Within HSEsol+SOC, cubic GaRh3C in Pm-3m is found to have a volume of 12.5 Å³/atom.

hexagonal Co7Ag in P-6m2 was studied in HSE06 (remark: doubtful: the cell isn't fully relaxed), where its density of states within about 0.2 eV of the Fermi level equals 0.226 states/eV per atom, its spin polarisation near the Fermi level equals 3.31 % and its largest spin moment on one atom equals 2.286 μB.

Within LDA, trigonal ZrMo2S4Te2 in P-3m1 (remark: doubtful: it includes the strain energy of another functional's geometry) is found to have an energy of formation of -0.89 eV/atom.

Within LDA, monoclinic Sn2WS4Se2 in C2/m (remark: doubtful: it includes the strain energy of another functional's geometry) is found to have an energy of formation of -0.38 eV/atom.

Pb2ScBiO6 in Fm-3m was studied in PBEsol, where its mean electron mass equals 0.43 m_e.

Within PBEsol, FePdNi in I4mm is found to have an energy relative to the C2/m structure of 8.55 meV/atom, a Poisson's ratio (Hill average) of 0.316, a longitudinal speed of sound in a polycrystal of 5.669 km/s, a transverse speed of sound in a polycrystal of 2.941 km/s and an elastic Debye temperature of 425.4 K.

Within MACE-MPA-0 (machine-learned potential), monoclinic CdLi4N2 in C2/m is found to have a lowest optical phonon at the zone centre (negative if imaginary) of 126.3 cm⁻¹.

orthorhombic NbHf2B4 in Immm was studied in MS0, where its energy of formation equals -0.76 eV/atom.

orthorhombic Ni2CoMn in Pmmm (-0.75% biaxial strain parallel to (001)) was studied in PBEsol, where its longest distance from Ni to its first shell of neighbours equals 2.536 Å and its strain normal to the (001) plane equals 0.478 %.

trigonal NiCoPt in P3m1 was studied in LDA, where its density of states within about 0.2 eV of the Fermi level equals 1.107 states/eV per atom, its spin polarisation near the Fermi level equals -64.20 % and its largest spin moment on one atom equals 1.834 μB.

Within PBEsol+SOC, cubic USi3 in Pm-3m is found to have a density of states within about 0.2 eV of the Fermi level of 0.887 states/eV per atom.

trigonal ScLaGeN2O2 in P3m1 was studied in HSE06, where its mean electron mass equals 0.62 m_e.

Within r²SCAN+rVV10, In2Ge3S3Te3 in R3m is found to have a lattice constant a of 3.987 Å, a lattice constant c of 60.08 Å, a density of 5.580 g/cm³ and a mean distance to the nearest neighbour of 2.693 Å.

Within SevenNet-l3i5 (machine-learned potential), monoclinic SrHOI in C2/m is found to have an energy of formation of -1.90 eV/atom.

Within r²SCAN, hexagonal Ir3Cr in P63/mmc (uniaxial [0001] strain of +1.5%) is found to have a calculated band gap of 0.00 eV.

CrB-type ScSi in Cmcm (at 2 GPa) was studied in r²SCAN, where its volume equals 17.8 Å³/atom.